Calculated properties

TeO2F2 in #123; HISS+SOC; calculated band gap: 3.16 eV
ordered PbSe0.75Te0.25 in #44; DFT-PBEsol (remark: without LO-TO splitting); top zone-centre optical mode: 130 cm⁻¹
BeCdZn2O4 in #160; revM06; calculated band gap: 3.80 eV
InGaP2 in Cmmm, at 3 GPa; DFT (r2SCAN); calculated band gap: 1.42 eV; vs observed: InGaP2 (phase not stated): band gap 1.83 eV (p-type layer in tandem cell)
CsRbZnSe in #216; PET-OMat-S (machine-learned potential); E_f: -0.55 eV atom⁻¹
CoCN2 in P63/mmc, -1% biaxial strain in the (0001) plane; hybrid DFT (HSE06); volume per atom: 8.7 Å³/atom
Co2CuAl3 in #65; r2SCAN+rVV10; E_f: -0.41 eV atom⁻¹
AsP5 in #8; r2SCAN+D3(BJ); length of lattice vector a: 10.68 Å; cell length b: 3.339 Å; unit-cell edge length c: 8.051 Å; calculated density: 3.123 g/cm3; mean nearest-neighbour (NN) spacing: 2.245 Å; lattice angle β of the conventional cell: 121.6 °
Sc2Pb in P63/mmc; PBEsol+SOC; calculated band gap: 0.00 eV
La3SnO in #221; hybrid DFT (HSE06) (remark: doubtful: it includes the strain energy of another functional's geometry); E_f: -1.60 eV atom⁻¹
V3N in P6322; PET-OMat-S (machine-learned potential) (remark: without LO-TO splitting); top zone-centre optical mode: 666 cm⁻¹
Ca2Ta2O7 in Fd-3m, at 2.5 GPa; WC+SOC; calculated band gap: 2.31 eV
CrFe4Pd in #216; DFT (r2SCAN); lowest zone-center optical phonon frequency (negative if imaginary): 107.7 cm⁻¹
Mg4NbO5 in #87; DFT-PBEsol; volume per atom: 9.8 Å³/atom
CaAgIn5 in #123; DFT-PBEsol; D(E) averaged from about 0.2 eV below to about 0.2 eV above EF: 0.403 states/eV per atom
GaBrCl2 in #1; rVV10; calculated band gap: 2.52 eV
Ge3Sn3C2 in R3m; hybrid DFT (HSE06); E_f: 0.52 eV atom⁻¹
HfTiWSn in #99; DFT (r2SCAN); phonon-limited basal-plane resistivity at 300 K: 38.02 μΩ·cm; c-axis electron-phonon resistivity at 300 K: 31.47 μΩ·cm; electron-phonon mass enhancement parameter λ: 0.429; electronic MFP λe (T = 300 K): 6.208 nm
ZrTi4VN6 in #146; HISS; volume per atom: 9.5 Å³/atom
ordered Mg0.5Cd0.5Sc in #225; hybrid DFT (HSE06); calculated band gap: 0.00 eV
titanium monosilicide in #63; DFT-PBEsol; calculated band gap: 0.00 eV; vs observed: TiSi (Pnma): band gap 0 eV (metallic, no gap)
Fe2Rh in #227; PET-OMat-S (machine-learned potential); volume per atom: 12.1 Å³/atom
Cs2AgRhCl6 in #225; PET-OMat-S (machine-learned potential); lowest zone-center optical phonon frequency (negative if imaginary): 44.77 cm⁻¹
InAl3S4 in P63mc; r2SCAN+D3(BJ); calculated density: 2.955 g/cm3; mean nearest-neighbour (NN) spacing: 2.362 Å; length of lattice vector a: 3.629 Å; unit-cell edge length c: 31.93 Å; average nearest-neighbor distance at the 3-coordinate S site: 2.362 Å
Sc2S2Te in #71; PBEsol0; calculated band gap: 2.20 eV
silver thiophosphate in #121; DFT-PBEsol (remark: doubtful); harmonic average of the effective mass of holes over crystal directions: 0.702 m₀
ScInAl2N4 in P-4m2, at 5 GPa; DFT-PBEsol (remark: without LO-TO splitting); top zone-centre optical mode: 756 cm⁻¹
Hf3Ni in #123; hybrid DFT (HSE06); lowest zone-center optical phonon frequency (negative if imaginary): 76.35 cm⁻¹
NbV3Ni4 in #107; DFT-PBEsol; longitudinal sound speed in the polycrystalline material: 5.982 km/s; transverse sound velocity vt of the polycrystalline aggregate: 2.580 km/s; Debye temperature ΘD from the average sound velocity: 376.1 K
lanthanum scandate in #11; r2SCAN+rVV10; conduction-band effective mass: 0.76 m₀
Rh5Ru in #123; PET-OMAD-S (machine-learned potential); bulk modulus: 283 GPa
Mg6Ga3Si2Ge in #5, -2.4% biaxial strain in the (001) plane; hybrid DFT (HSE06); volume per atom: 19.0 Å³/atom